First-principles data

the transition state of the gas-phase ligand exchange NiHCl + SiH4 → NiH2 + SiH3Cl, triplet path; ωB97X-D3(BJ); magnitude of the imaginary frequency 187 cm-1; Ni-Si distance (additional bond between the two reactants) 2.86 Å; Ni-Si Mayer bond order (additional bond between the two reactants) 0.21; total Hirshfeld charge on the first reactant's atoms 0.04 e; net spin population on the first reactant's atoms 1.84
the transition state of the gas-phase addition WOCl4 + HBr → W(OH)BrCl4, singlet path; ωB97X-D3(BJ); magnitude of the imaginary frequency 1351 cm-1; total Hirshfeld charge on the first reactant's atoms -0.05 e
the transition state of the gas-phase ligand exchange HfI4 + SiCl4 → HfClI3 + SiCl3I, singlet path; ωB97X-D3(BJ); magnitude of the imaginary frequency 63 cm-1; total Hirshfeld charge on the first reactant's atoms 0.08 e
transition state of the gas-phase addition Mo((CH3)3CN)2(N(CH3)2)2 + N2H4 → Mo((CH3)3CNH)((CH3)3CN)(N(CH3)2)2(NH2NH), along the singlet reaction coordinate; ωB97X-D3(BJ); magnitude of the imaginary frequency 1567 cm-1; Mo-H distance (additional bond between the two reactants) 2.19 Å; Mo-H Mayer bond order (additional bond between the two reactants) 0.14; total Hirshfeld charge on the first reactant's atoms 0.12 e
the second transition state in the aqueous cleavage of the Si-N bond of Si(NH2)2(OH)-NHSiH3 (a cluster model of silicon nitride) by HF with acetic acid, 3 further explicit waters, etchant at 1 mol/L, its parts already together, associative path; at this point: H transfer; B3LYP-D4/C-PCM; magnitude of the imaginary frequency 769 cm-1
transition state of the gas-phase protolysis TaH3Cp2 + CH3CH2OH → TaH3(CH3CH2O)Cp + CpH, along the singlet reaction coordinate; ωB97X-D3(BJ); magnitude of the imaginary frequency 1073 cm-1; total Hirshfeld charge on the first reactant's atoms -0.05 e
transition state of the gas-phase addition Mo((CH3)3CN)2Cl2 + HI → Mo((CH3)3CNH)((CH3)3CN)Cl2I, along the singlet reaction coordinate; ωB97X-D3(BJ); magnitude of the imaginary frequency 729 cm-1; total Hirshfeld charge on the first reactant's atoms 0.19 e
the transition state of the gas-phase ligand exchange Ta(CH3)3Cl2 + Ga(CH3)3 → Ta(CH3)4Cl + Ga(CH3)2Cl, singlet path, step 1 of 2; ωB97X-D3(BJ); magnitude of the imaginary frequency 15 cm-1; total Hirshfeld charge on the first reactant's atoms 0.15 e
the transition state of the gas-phase protolysis TaH2(CH3O)Cp2 + CH3OH → TaH(CH3O)2Cp2 + H2, singlet path; ωB97X-D3(BJ); magnitude of the imaginary frequency 1070 cm-1; Ta-H distance (additional bond between the two reactants) 2.01 Å; Ta-H Mayer bond order (additional bond between the two reactants) 0.23; total Hirshfeld charge on the first reactant's atoms 0.03 e
first transition state in the aqueous cleavage of the Zr-N bond of Zr(OH)3-NHZr(OH)3 (a cluster model of the oxidised surface of a nitride of Zr) by HF with H3O⁺, 3 further explicit waters, etchant at 1 mol/L, its parts already together, a path on which the metal first binds the new group; at this point: Zr-F forms; B3LYP-D4/C-PCM; magnitude of the imaginary frequency 76 cm-1; angle between the forming bond and the bond to the leaving group 67 degrees
gas-phase RhH(CO)4 + CF3 → Rh(CO)4 + CHF3 abstraction transition state, doublet-state reaction; ωB97X-D3(BJ); magnitude of the imaginary frequency 49 cm-1; total Hirshfeld charge on the first reactant's atoms -0.01 e; net spin population on the first reactant's atoms 0.12
transition state for the gas-phase ligand-exchange reaction MoOCl4 + GeH4 → MoH(O)Cl3 + GeH3Cl, along the singlet reaction coordinate; ωB97X-D3(BJ); magnitude of the imaginary frequency 209 cm-1; Mo-Ge distance (additional bond between the two reactants) 3.19 Å; Mo-Ge Mayer bond order (additional bond between the two reactants) 0.22; total Hirshfeld charge on the first reactant's atoms -0.12 e
gas-phase insertion TS for NiCl2 + SiCl2 → Ni(SiCl3)Cl, along the singlet reaction coordinate; ωB97X-D3(BJ) (remark: spin-contaminated); magnitude of the imaginary frequency 357 cm-1; Ni-Cl distance (additional bond between the two reactants) 2.32 Å; Ni-Cl Mayer bond order (additional bond between the two reactants) 0.53; total Hirshfeld charge on the first reactant's atoms -0.04 e; magnitude of the net spin population on the first reactant's atoms 0.09
transition state of the gas-phase reaction Hf(CH3O)(MeCp)2(CH3) + SiH(NH2)3 → HfH(MeCp)2(CH3) + Si(NH2)3(OCH3), singlet path; second reactant: a molecular model of a hydride on nitride; surface modeled: silicon nitride; ωB97X-D3(BJ); magnitude of the imaginary frequency 88 cm-1; total Hirshfeld charge on the first reactant's atoms 0.06 e
transition state for the gas-phase protolysis reaction Si(CH3)4 + HBr → SiBr(CH3)3 + CH4, along the singlet reaction coordinate; ωB97X-D3(BJ); magnitude of the imaginary frequency 199 cm-1; Si-H distance (additional bond between the two reactants) 1.86 Å; Si-H Mayer bond order (additional bond between the two reactants) 0.18; total Hirshfeld charge on the first reactant's atoms 0.41 e
transition state for the gas-phase protolysis reaction SiHCl3 + CH3SH → SiCl3SCH3 + H2, along the singlet reaction coordinate; ωB97X-D3(BJ); magnitude of the imaginary frequency 1388 cm-1; Si-H distance (additional bond between the two reactants) 1.95 Å; Si-H Mayer bond order (additional bond between the two reactants) 0.14; total Hirshfeld charge on the first reactant's atoms -0.23 e
transition state of the gas-phase oxidative addition Ir(EtCp)(CO) + H2O → IrH(EtCp)(OH)(CO), triplet pathway; ωB97X-D3(BJ); magnitude of the imaginary frequency 180 cm-1; total Hirshfeld charge on the first reactant's atoms 0.16 e; net spin population on the first reactant's atoms 1.17
transition state of the gas-phase protolysis Ti(N(CH3)2)3Cp + N2H4 → Ti(N(CH3)2)3(NH2NH) + CpH, along the singlet reaction coordinate; ωB97X-D3(BJ); magnitude of the imaginary frequency 1473 cm-1; total Hirshfeld charge on the first reactant's atoms -0.21 e
the transition state of the gas-phase protolysis MoCp2Cl2 + CH3OH → Mo(CH3O)Cp2Cl + HCl, singlet path; ωB97X-D3(BJ); magnitude of the imaginary frequency 177 cm-1; total Hirshfeld charge on the first reactant's atoms 0.07 e
the transition state of the gas-phase silylation Rh(hfac)(CO)2 + SiH2Cl2 → Rh(SiHCl2)(CO)2 + Hhfac, singlet path, step 1 of 2; Hhfac: hexafluoroacetylacetone (enol), hfac: hexafluoroacetylacetonate; ωB97X-D3(BJ); magnitude of the imaginary frequency 115 cm-1; Rh-H distance (additional bond between the two reactants) 1.82 Å; Rh-H Mayer bond order (additional bond between the two reactants) 0.36; total Hirshfeld charge on the first reactant's atoms 0.07 e